{"compound": "HfZrO4 (HZO)", "space_group": "Pc", "system": "vacancy–Sc defect pair (V_O–Sc_Hf), O site, CN = 2 Hf + 2 Zr, ⟨d⟩ = 2.19 Å, M = 0 μB (q = -1) and 1 μB (q = -2)", "method": "r²SCAN", "remark": "the pair isn't bound at some charges; the host also self-traps holes; such energies were too low in their lab check", "photon energy of vertical emission on hole capture at charge -2, if radiative [eV]": 3.72}
{"compound": "4H-SiC", "space_group": "P63mc", "system": "Y on Si's site, on the quasi-cubic site of Si, net spin 1 μB at charge 0 and 0 μB at charge -1", "method": "r²SCAN", "remark": "such energies were too low in their lab check", "vertical PL energy, conduction band electron captured by the defect at q = 0 [eV]": 1.70, "vertical photoionisation energy for electron release from charge state -1 [eV]": 2.35, "photon energy of vertical emission on hole capture at charge -1, if radiative [eV]": 0.25, "E_opt (vertical), hole photoionization to the valence band from charge 0 [eV]": 0.91}
{"compound": "rutile TiO2", "space_group": "P42/mnm", "system": "Pd on Ti's site, net spin 1 μB at charge +1 and 0 μB at charge 0", "method": "DD-r2SCAN", "remark": "the same atoms are lower as another defect; depends on the cell's size; such values missed their lab check", "vertical PL energy, conduction band electron captured by the defect at q = +1 [eV]": 2.05}
{"compound": "α-Al2O3", "system": "Bi on Al's site, net spin 0 μB at charge +2 and 1 μB at charge +1", "method": "HISS", "remark": "such values missed their lab check", "vertical PL energy, conduction band electron captured by the defect at q = +2 [eV]": 4.51, "vertical photoionisation energy for electron release from charge state +1 [eV]": 7.77, "photon energy of vertical emission on hole capture at charge +1, if radiative [eV]": 1.67, "E_opt (vertical), hole photoionization to the valence band from charge +2 [eV]": 4.94}
{"compound": "baddeleyite (zirconia)", "system": "Au-on-Zr substitution (Au_Zr), spin-polarized, total moment 1 μB at charge state -2 and 0 μB at charge state -3, not the lowest-energy structure but a metastable one at charge state -3", "method": "DD-r2SCAN", "remark": "the host also self-traps holes; such values missed their lab check", "photon energy of vertical emission on hole capture at charge -3, if radiative [eV]": 2.55, "E_opt (vertical), hole photoionization to the valence band from charge -2 [eV]": 5.43}
{"compound": "diamond cubic silicon", "space_group": "Fd-3m", "system": "C–C defect pair (C_Si–C_Si), net magnetization 1 μB (q = -1), 0 μB (q = -2)", "method": "HSE06", "remark": "the pair isn't bound at some charges; such energies were too low in their lab check", "vertical PL energy, conduction band electron captured by the defect at q = -1 [eV]": 0.06, "vertical photoionisation energy for electron release from charge state -2 [eV]": 0.30, "photon energy of vertical emission on hole capture at charge -2, if radiative [eV]": 0.84, "E_opt (vertical), hole photoionization to the valence band from charge -1 [eV]": 1.08}
{"compound": "baddeleyite-type hafnium oxide", "system": "Cu–Sc defect pair (Cu_i–Sc_Hf), net magnetization 1 μB (q = +1), 0 μB (q = 0)", "method": "DD-r2SCAN", "remark": "the host also self-traps holes; such values missed their lab check", "photon energy of vertical emission on hole capture at charge 0, if radiative [eV]": 1.71, "E_opt (vertical), hole photoionization to the valence band from charge +1 [eV]": 4.87}
{"compound": "A-type lanthanum oxide", "system": "C-on-La substitution (C_La), spin-polarized, total moment 1 μB at charge state -2 and 2 μB at charge state -3, not the lowest-energy structure but a metastable one at charge state -2", "method": "HISS", "remark": "one charge is never the lowest (negative U); the same atoms are lower as another defect; the host also self-traps holes; such values missed their lab check", "photon energy of vertical emission on hole capture at charge -3, if radiative [eV]": 2.66, "E_opt (vertical), hole photoionization to the valence band from charge -2 [eV]": 5.37}
{"compound": "wurtzite AlN", "space_group": "P63mc", "system": "Sc on Al's site next to a vacancy of Al, net spin 1 μB at charge -2 and 0 μB at charge -3, in a metastable form at charge -2", "method": "HISS", "remark": "such values missed their lab check", "vertical PL energy, conduction band electron captured by the defect at q = -2 [eV]": 2.40, "vertical photoionisation energy for electron release from charge state -3 [eV]": 4.26, "photon energy of vertical emission on hole capture at charge -3, if radiative [eV]": 2.36, "E_opt (vertical), hole photoionization to the valence band from charge -2 [eV]": 4.22}
{"compound": "InGaZnO4 (IGZO)", "space_group": "P2/m", "system": "vacancy–Hf defect pair (V_Ga–Hf_In), ordered cation arrangement, at the In site with 6 O nearest neighbours, mean distance 2.19 Å, net magnetization 1 μB in charge state -1 and 0 μB in charge state -2", "method": "HSE06", "remark": "such energies were too low in their lab check", "vertical PL energy, conduction band electron captured by the defect at q = -1 [eV]": 0.31, "vertical photoionisation energy for electron release from charge state -2 [eV]": 2.49, "photon energy of vertical emission on hole capture at charge -2, if radiative [eV]": 0.53, "E_opt (vertical), hole photoionization to the valence band from charge -1 [eV]": 2.71}
{"compound": "β-silicon nitride", "system": "Tc-on-Si substitution (Tc_Si), net magnetization 0 μB (q = -1), 1 μB (q = -2)", "method": "r²SCAN", "remark": "such energies were too low in their lab check", "vertical PL energy, conduction band electron captured by the defect at q = -1 [eV]": 0.16, "vertical photoionisation energy for electron release from charge state -2 [eV]": 1.80, "photon energy of vertical emission on hole capture at charge -2, if radiative [eV]": 3.19, "E_opt (vertical), hole photoionization to the valence band from charge -1 [eV]": 4.82}
{"compound": "β-gallium oxide", "space_group": "C2/m", "system": "Mo-on-Ga substitution (Mo_Ga), at the Ga site with 6 O neighbors (average distance 2.00 Å), spin moment 1 μB in the +2 charge state and 2 μB in the +1 charge state", "method": "DD-r2SCAN", "remark": "the host also self-traps holes; such values missed their lab check", "photon energy of vertical emission on hole capture at charge +1, if radiative [eV]": 1.46, "E_opt (vertical), hole photoionization to the valence band from charge +2 [eV]": 3.61}
{"compound": "bixbyite yttrium oxide", "system": "Ge-on-Y substitution (Ge_Y), at the Y site with 6 O neighbors (average distance 2.28 Å), spin moment 0 μB in the +1 charge state and 1 μB in the 0 charge state", "method": "HISS", "remark": "one charge is never the lowest (negative U); the host also self-traps holes; such values missed their lab check", "photon energy of vertical emission on hole capture at charge 0, if radiative [eV]": 2.20}